Simulation summary

[DFT (r2SCAN)] RbCa(CO3)F (P-62m): E_f = -2.62 eV atom⁻¹
[DFT (r2SCAN)] defect chalcopyrite cadmium thioaluminate (I-4, No. 82): E_f = -1.16 eV atom⁻¹
[r2SCAN+rVV10] AgBS2 (C2/c): E_f = -0.30 eV atom⁻¹
[DFT (r2SCAN)] Al5 W1 (P6322, No. 182): E_f = -0.18 eV atom⁻¹
[DFT (r2SCAN)] Au7 I1 P10 (P-31m, No. 162): E_f = -0.19 eV atom⁻¹
[DFT (r2SCAN)] Ga1 O12 Ru2 Sr6 (C2/m, No. 12): E_f = -2.48 eV atom⁻¹
[r2SCAN+U] kosmochlor (NaCrSi2O6): E_f = -2.83 eV atom⁻¹
[DFT (r2SCAN)] Ge2 Hf1 O7 Sr1 (C2, No. 5): E_f = -2.68 eV atom⁻¹
[DFT (r2SCAN)] As1 Cl1 Cu2 O4 (P21/m, No. 11): E_f = -0.98 eV atom⁻¹
[DFT (r2SCAN)] Ba2O(SO4) (C2/m): E_f = -2.50 eV atom⁻¹
[r2SCAN+U] Ba2 Fe1 O5 Sc1 (P21/m, No. 11): E_f = -2.97 eV atom⁻¹
[r2SCAN+rVV10] In1 Sc1 Se3 (Cmc21, No. 36): E_f = -1.26 eV atom⁻¹